First-principles data

LAK on r2SCAN geometries run on amorphous In-Ga-Zn-O (In:Ga:Zn = 2:1:2), O atom (bonded to 2 In and 1 Zn; to 2 In and 2 Zn without the defect; 3.80 Å from the defect) at interstitial H (charge +1; as a hydroxyl; nearest metals Zn at 2.5 Å, Zn at 2.6 Å, In at 2.8 Å, In at 2.8 Å and In at 3.2 Å) (remark: such values missed their lab check; a learned potential made the glass; includes a lasting rearrangement of the glass; the sign means little, as η is near 1) finished: quadrupole coupling C_Q of ¹⁷O = 3.08 MHz
HSE06 on r2SCAN geometries run on a-InZnO (In:Zn = 1:5), O atom (bonded to 4 Zn; 3.16 Å from the defect) at an O vacancy (charge 0; the missing O was bonded to 4 Zn; nearest metals Zn at 1.6 Å, Zn at 1.7 Å, Zn at 1.8 Å, Zn at 2.0 Å and Zn at 3.4 Å) (remark: such values missed their lab check; a learned potential made the glass) finished: quadrupole coupling C_Q of ¹⁷O = 1.74 MHz
HSE06 on r2SCAN geometries run on amorphous In-Ga-Zn-O (In:Ga:Zn = 3:2:1), O atom (bonded to 2 In and 2 Ga; 2.58 Å from the defect) at an O vacancy holding one H (charge +1; as H on metal; the missing O was bonded to 1 In, 2 Ga and 1 Zn; nearest metals Ga at 1.8 Å, In at 2.0 Å, Ga at 2.6 Å, Zn at 3.1 Å and Ga at 3.2 Å) (remark: such values missed their lab check; a learned potential made the glass) finished: quadrupole coupling C_Q of ¹⁷O = 2.22 MHz
r²SCAN run on amorphous In-Zn oxide (In:Zn = 2:1), O atom (bonded to 1 In and 2 Zn; 1.97 Å from the defect) at interstitial H (charge +1; as a hydroxyl; nearest metals Zn at 2.4 Å, In at 2.5 Å, Zn at 2.5 Å, In at 2.9 Å and Zn at 3.1 Å) (remark: such values missed their lab check; a learned potential made the glass) finished: quadrupole coupling C_Q of ¹⁷O = 4.18 MHz, field-gradient asymmetry η = 0.76
r²SCAN run on amorphous Ga-Zn oxide (Ga:Zn = 1:2), O atom (bonded to 4 Zn; 3.94 Å from the defect) at an O vacancy (charge +2; the missing O was bonded to 1 Ga and 3 Zn; nearest metals Zn at 2.3 Å, Zn at 2.4 Å, Zn at 2.7 Å, Ga at 3.0 Å and Ga at 3.5 Å) (remark: such values missed their lab check; a learned potential made the glass) finished: quadrupole coupling C_Q of ¹⁷O = -1.41 MHz, field-gradient asymmetry η = 0.40
r²SCAN run on a-GaZnO (Ga:Zn = 2:1), O atom (bonded to 2 Ga and 1 Zn; 3.30 Å from the defect) at interstitial H (charge -1; as a hydroxyl; nearest metals Ga at 2.4 Å, Zn at 2.7 Å, Ga at 2.8 Å, Ga at 3.0 Å and Ga at 3.0 Å) (remark: such values missed their lab check; a learned potential made the glass; metals trap two of the electrons) finished: quadrupole coupling C_Q of ¹⁷O = 4.85 MHz, field-gradient asymmetry η = 0.20
LAK on r2SCAN geometries run on a-GaZnO (Ga:Zn = 5:1), O atom (of a hydroxyl; neighbours Ga at 1.92 Å (which has 5 O), Ga at 1.95 Å (4 O); H at 0.989 Å; 0.99 Å from the defect) at interstitial H (charge +1; as a hydroxyl; nearest metals Ga at 2.4 Å, Ga at 2.4 Å, Ga at 2.4 Å, Ga at 2.5 Å and Ga at 2.9 Å) (remark: such values missed their lab check; a learned potential made the glass) finished: quadrupole coupling C_Q of ¹⁷O = 5.56 MHz, field-gradient asymmetry η = 0.82
r2SCAN with semicore states run on amorphous In-Ga-Zn-O (In:Ga:Zn = 3:1:1), O atom (bonded to 4 In at 2.13 to 2.29 Å), melt-quench model no. 6, without defects (remark: such values missed their lab check; a learned potential made the glass) finished: quadrupole coupling C_Q of ¹⁷O = -3.22 MHz
LAK on r2SCAN geometries run on a-InZnO (In:Zn = 1:3), O atom (of a hydroxyl; neighbours Zn at 1.99 Å (which has 4 O), Zn at 1.99 Å (4 O), Zn at 1.99 Å (4 O); H at 1.033 Å; 1.03 Å from the defect) at interstitial H (charge +1; as a hydroxyl; nearest metals Zn at 2.4 Å, Zn at 2.4 Å, Zn at 2.5 Å, Zn at 2.5 Å and In at 3.0 Å) (remark: such values missed their lab check; a learned potential made the glass; includes a lasting rearrangement of the glass; the sign means little, as η is near 1) finished: quadrupole coupling C_Q of ¹⁷O = -2.60 MHz, field-gradient asymmetry η = 0.96
LAK on r2SCAN geometries run on a-InGaO (In:Ga = 2:1), O atom (bonded to 2 In and 2 Ga; 2.91 Å from the defect) at an O vacancy holding two H (charge +2; as one H on metal and a hydroxyl; the missing O was bonded to 4 In; nearest metals In at 2.1 Å, In at 2.2 Å, In at 2.5 Å, In at 2.6 Å and Ga at 3.6 Å) (remark: such values missed their lab check; a learned potential made the glass) finished: quadrupole coupling C_Q of ¹⁷O = 3.01 MHz
LAK on r2SCAN geometries run on a-InGaO (In:Ga = 1:1), O atom (bonded to 2 In and 2 Ga at 1.92 to 2.48 Å), melt-quench model no. 7, without defects (remark: such values missed their lab check; a learned potential made the glass) finished: quadrupole coupling C_Q of ¹⁷O = 3.21 MHz
HSE06 on r2SCAN geometries run on amorphous In-Ga-Zn oxide (In:Ga:Zn = 2:3:1), O atom (bonded to 1 In, 1 Ga and 1 Zn; 3.18 Å from the defect) at interstitial H (charge -1; as a hydroxyl; nearest metals Ga at 2.3 Å, Ga at 2.3 Å, Ga at 2.7 Å, In at 2.8 Å and In at 2.9 Å) (remark: such values missed their lab check; a learned potential made the glass; metals trap two of the electrons, and in HSE06 such forms are almost never as stable as charge +1) finished: quadrupole coupling C_Q of ¹⁷O = 4.91 MHz